formula & space group & functional & volume [Å³/atom] \\
\hline
MoRu & P4/mmm & r²SCAN & 14.6 \\
ScGaO3 & P63/mmc & PBEsol & 10.9 \\